First-principles data

When an O atom (bonded to 2 Ga at 1.77 to 1.80 Å) in underdense amorphous InGaZnO$_4$ of density 5.24 g/cm³ (defect-free quenched configuration #5) is calculated with HSE06 on r2SCAN geometries (remark: such values missed their lab check; a learned potential made the glass), the ¹⁷O C_Q is 5.21 MHz.

When an O atom (bonded to 1 In and 2 Ga; 3.68 Å from the defect) at an O vacancy (charge 0; the missing O was bonded to 2 In and 2 Ga; nearest metals In at 2.0 Å, In at 2.0 Å, Ga at 2.1 Å, Ga at 2.5 Å and Ga at 3.1 Å) in amorphous In-Ga-O with In:Ga = 1:5 is calculated with LAK on r2SCAN geometries (remark: such values missed their lab check; a learned potential made the glass), the ¹⁷O C_Q is 5.08 MHz.

We ran LAK on r2SCAN geometries on an O atom (bonded to 2 In and 1 Ga at 1.82 to 2.12 Å) (the lower in coupling of 2 such) in amorphous phase of In-Ga-Zn-O with 3:2:1 cation stoichiometry (defect-free quenched configuration #1) (remark: such values missed their lab check; a learned potential made the glass) and found that its ¹⁷O C_Q is 4.96 MHz.

We ran r2SCAN with semicore states on an O atom (bonded to 1 In and 3 Ga at 1.94 to 2.23 Å) in amorphous phase of In-Ga-Zn-O with 1:3:2 cation stoichiometry (defect-free quenched configuration #3) (remark: such values missed their lab check; a learned potential made the glass; the sign means little, as η is near 1) and found that its ¹⁷O C_Q is -1.90 MHz.

When an O atom (bonded to 3 In and 1 Zn at 1.96 to 2.20 Å) in amorphous phase of In-Ga-Zn-O with 4:1:1 cation stoichiometry (defect-free quenched configuration #4) is calculated with r2SCAN (remark: such values missed their lab check; a learned potential made the glass), the ¹⁷O C_Q is -1.65 MHz and the electric field gradient asymmetry parameter is 0.83.

We ran HSE06 on r2SCAN geometries on an O atom (bonded to 2 In, 1 Ga and 1 Zn; 3.50 Å from the defect) at interstitial H (charge -1; as a hydroxyl; nearest metals Ga at 2.4 Å, In at 2.6 Å, Zn at 2.7 Å, In at 2.7 Å and In at 2.9 Å) in amorphous In-Ga-Zn oxide (In:Ga:Zn = 3:1:2) (remark: such values missed their lab check; a learned potential made the glass; metals trap two of the electrons, and in HSE06 such forms are almost never as stable as charge +1; includes a lasting rearrangement of the glass) and found that its ¹⁷O C_Q is -1.98 MHz.

When an O atom (bonded to 2 In and 1 Ga; 2.76 Å from the defect) at an O vacancy holding one H (charge -1; as H on metal; the missing O was bonded to 3 In and 1 Ga; nearest metals In at 1.8 Å, In at 2.4 Å, Ga at 2.6 Å, In at 3.5 Å and In at 3.6 Å) in amorphous In-Ga-Zn oxide (In:Ga:Zn = 2:1:1) is calculated with LAK on r2SCAN geometries (remark: such values missed their lab check; a learned potential made the glass; it may ionize in a larger cell; metals trap two of the electrons, and in HSE06 such forms are almost never as stable as charge +1; includes a lasting rearrangement of the glass), the ¹⁷O C_Q is 4.12 MHz.

When an O atom (bonded to 3 Ga; 3.89 Å from the defect) at an O vacancy holding two H (charge +2; as one H on metal and a hydroxyl; the missing O was bonded to 3 Ga; nearest metals Ga at 1.8 Å, Ga at 1.8 Å, Ga at 2.6 Å, Ga at 3.1 Å and Ga at 3.5 Å) in glassy Ga$_2$O$_3$ is calculated with r2SCAN (remark: such values missed their lab check; a learned potential made the glass), the ¹⁷O C_Q is 4.32 MHz and the electric field gradient asymmetry parameter is 0.47.

When an O atom (bonded to 2 In and 1 Zn; 2.58 Å from the defect) at interstitial H (charge -1; as H on metal; nearest metals In at 1.8 Å, Zn at 1.9 Å, In at 2.3 Å, Ga at 2.5 Å and Zn at 3.4 Å) in amorphous phase of In-Ga-Zn-O with 5:1:3 cation stoichiometry is calculated with LAK on r2SCAN geometries (remark: such values missed their lab check; a learned potential made the glass; usually not the lowest form at this charge), the ¹⁷O C_Q is 4.77 MHz.

We ran HSE06 on r2SCAN geometries on an O atom (bonded to 4 In; 2.59 Å from the defect) at an O vacancy holding two H (charge +2; as one H on metal and a hydroxyl; the missing O was bonded to 4 In; nearest metals In at 2.0 Å, In at 2.3 Å, In at 2.4 Å, In at 3.0 Å and In at 3.7 Å) in glassy In$_2$O$_3$ (remark: such values missed their lab check; a learned potential made the glass) and found that its ¹⁷O C_Q is -3.21 MHz.

We ran r2SCAN on an O atom (bonded to 4 Zn at 1.92 to 2.14 Å) in amorphous phase of In-Ga-Zn-O with 1:3:6 cation stoichiometry (defect-free quenched configuration #4) (remark: such values missed their lab check; a learned potential made the glass) and found that its ¹⁷O C_Q is -1.35 MHz and its electric field gradient asymmetry parameter is 0.56.

We ran HSE06 on r2SCAN geometries on an O atom (bonded to 3 In; 3.13 Å from the defect) at an O vacancy holding one H (charge +1; as H on metal; the missing O was bonded to 2 In and 2 Ga; nearest metals Ga at 2.0 Å, In at 2.1 Å, Ga at 2.3 Å, In at 2.7 Å and Ga at 3.3 Å) in amorphous In-Ga-O with In:Ga = 3:1 (remark: such values missed their lab check; a learned potential made the glass) and found that its ¹⁷O C_Q is -3.66 MHz.

When an O atom (bonded to 2 In, 1 Ga and 1 Zn at 1.86 to 2.28 Å) in amorphous phase of In-Ga-Zn-O with 1:1:2 cation stoichiometry (defect-free quenched configuration #4) is calculated with LAK on r2SCAN geometries (remark: such values missed their lab check; a learned potential made the glass), the ¹⁷O C_Q is -3.81 MHz.

When an O atom (bonded to 2 Ga and 2 Zn; to 2 Ga and 1 Zn without the defect; 2.93 Å from the defect) at an O vacancy (charge 0; the missing O was bonded to 1 In, 1 Ga and 1 Zn; nearest metals Ga at 1.4 Å, Zn at 1.5 Å, In at 2.8 Å, Ga at 3.3 Å and Zn at 3.5 Å) in amorphous phase of In-Ga-Zn-O with 1:1:4 cation stoichiometry is calculated with HSE06 on r2SCAN geometries (remark: such values missed their lab check; a learned potential made the glass), the ¹⁷O C_Q is 3.40 MHz.

We ran LAK on r2SCAN geometries on an O atom (bonded to 4 In; to 3 In without the defect; 3.99 Å from the defect) at interstitial H (charge -1; as H on metal; nearest metals In at 1.8 Å, In at 2.1 Å, Ga at 2.9 Å, In at 3.0 Å and Ga at 3.4 Å) in amorphous phase of In-Ga-Zn-O with 2:3:1 cation stoichiometry (remark: such values missed their lab check; a learned potential made the glass; usually not the lowest form at this charge; the sign means little, as η is near 1) and found that its ¹⁷O C_Q is 2.61 MHz.

When an O atom (bonded to 2 Ga; 3.84 Å from the defect) at interstitial H (charge +1; as a hydroxyl; nearest metals Zn at 2.5 Å, Zn at 2.7 Å, Zn at 2.8 Å, Ga at 2.8 Å and Ga at 3.1 Å) in amorphous Ga-Zn-O with Ga:Zn = 1:2 is calculated with r2SCAN (remark: such values missed their lab check; a learned potential made the glass; includes a lasting rearrangement of the glass; the sign means little, as η is near 1), the ¹⁷O C_Q is -4.70 MHz and the electric field gradient asymmetry parameter is 0.91.

We ran LAK on r2SCAN geometries on an O atom (bonded to 1 In, 1 Ga and 1 Zn; 3.44 Å from the defect) at an O vacancy holding one H (charge -1; as H on metal; the missing O was bonded to 1 In and 2 Ga; nearest metals Ga at 1.5 Å, In at 1.6 Å, Ga at 2.3 Å, Ga at 3.3 Å and Zn at 3.6 Å) in amorphous phase of In-Ga-Zn-O with 1:4:1 cation stoichiometry (remark: such values missed their lab check; a learned potential made the glass; metals trap two of the electrons, and in HSE06 such forms are almost never as stable as charge +1) and found that its ¹⁷O C_Q is 3.78 MHz.

When an O atom (bonded to 4 Zn; 2.74 Å from the defect) at interstitial H (charge +1; as a hydroxyl; nearest metals Zn at 2.4 Å, Zn at 2.4 Å, Zn at 2.6 Å, Zn at 2.8 Å and Zn at 2.8 Å) in amorphous Ga-Zn oxide (Ga:Zn = 1:5) is calculated with LAK on r2SCAN geometries (remark: such values missed their lab check; a learned potential made the glass; includes a lasting rearrangement of the glass), the ¹⁷O C_Q is 2.28 MHz.

We ran HSE06 on r2SCAN geometries on an O atom (bonded to 2 In and 1 Ga; 3.30 Å from the defect) at an O vacancy (charge 0; the missing O was bonded to 1 In and 2 Ga; nearest metals Ga at 1.6 Å, In at 2.2 Å, Ga at 3.1 Å, Ga at 3.7 Å and In at 3.8 Å) in amorphous In-Ga oxide (In:Ga = 1:1) (remark: such values missed their lab check; a learned potential made the glass) and found that its ¹⁷O C_Q is 5.07 MHz.

When an O atom (bonded to 1 In, 1 Ga and 2 Zn at 1.86 to 2.13 Å) in amorphous In-Ga-Zn oxide (In:Ga:Zn = 4:2:3) (defect-free, quenched sample 6) is calculated with LAK on r2SCAN geometries (remark: such values missed their lab check; a learned potential made the glass; the sign means little, as η is near 1), the ¹⁷O C_Q is 2.30 MHz.

We ran HSE06 on r2SCAN geometries on an O atom (bonded to 1 In, 1 Ga and 2 Zn at 1.83 to 2.25 Å) in amorphous In-Ga-Zn oxide (In:Ga:Zn = 2:1:2) (defect-free, quenched sample 3) (remark: such values missed their lab check; a learned potential made the glass) and found that its ¹⁷O C_Q is -2.63 MHz.

We ran HSE06 on r2SCAN geometries on an O atom (bonded to 2 In and 2 Zn; 2.27 Å from the defect) at interstitial H (charge +1; as a hydroxyl; nearest metals Zn at 2.3 Å, In at 2.4 Å, In at 2.5 Å, Zn at 2.6 Å and In at 3.0 Å) in amorphous phase of In-Ga-Zn-O with 5:1:6 cation stoichiometry (remark: such values missed their lab check; a learned potential made the glass) and found that its ¹⁷O C_Q is 1.15 MHz.

We ran r2SCAN on an O atom (neighbours Ga at 1.83 Å (which has 4 O), Ga at 1.85 Å (3 O); 2.67 Å from the defect) at interstitial H (charge -1; as H on metal; nearest metals Ga at 1.5 Å, Ga at 2.7 Å, In at 2.8 Å, Ga at 3.0 Å and Ga at 3.0 Å) in amorphous phase of In-Ga-Zn-O with 1:2:1 cation stoichiometry (remark: such values missed their lab check; a learned potential made the glass; usually not the lowest form at this charge; includes a lasting rearrangement of the glass; the sign means little, as η is near 1) and found that its ¹⁷O C_Q is -4.63 MHz and its electric field gradient asymmetry parameter is 1.

We ran LAK on r2SCAN geometries on an O atom (bonded to 4 Zn; 3.24 Å from the defect) at interstitial H (charge +1; as a hydroxyl; nearest metals Zn at 2.3 Å, Zn at 2.5 Å, In at 2.6 Å, Zn at 2.9 Å and In at 2.9 Å) in amorphous In-Zn-O with In:Zn = 1:1 (remark: such values missed their lab check; a learned potential made the glass; the sign means little, as η is near 1) and found that its ¹⁷O C_Q is 1.88 MHz.

We ran LAK on r2SCAN geometries on an O atom (bonded to 4 In at 2.13 to 2.24 Å) in amorphous In-Ga-O with In:Ga = 2:1 (defect-free quenched configuration #1) (remark: such values missed their lab check; a learned potential made the glass) and found that its ¹⁷O C_Q is 2.57 MHz.